One Ar atom in Si36N22C28H54 model of a-SiCN:H at 39 at% H was studied in transition-state theory on r2SCAN on r2SCAN+rVV10 geometries (remark: not checked against measurements; the glass is a bond-switching model; uncertain by an order of magnitude or more; a real film may be far more permeable; in some cells the top is approximate, as no saddle converged), where its log10 of the permeation coefficient in mol/(m·s·Pa) (low-pressure limit, 25 °C, median of 5 cells) equals -28.1, its log10 of the permeation coefficient in mol/(m·s·Pa) (low-pressure limit, 200 °C, median of 5 cells) equals -22.9 and its log10 of the permeation coefficient in mol/(m·s·Pa) (low-pressure limit, 400 °C, median of 5 cells) equals -20.3.
One N2 molecule in amorphous Si40O40N18C10H14 cell representing SiOCN with 11 at.% H was studied in transition-state theory on r2SCAN+rVV10 (remark: not checked against measurements; the glass is a bond-switching model; for the intact gas, which may also react with the glass; uncertain by an order of magnitude or more; a real film may be far more permeable), where its log10 of the permeation coefficient in mol/(m·s·Pa) (low-pressure limit, 25 °C, median of 5 cells) equals -29.5, its log10 of the permeation coefficient in mol/(m·s·Pa) (low-pressure limit, 200 °C, median of 5 cells) equals -24.1 and its log10 of the permeation coefficient in mol/(m·s·Pa) (low-pressure limit, 400 °C, median of 5 cells) equals -21.3.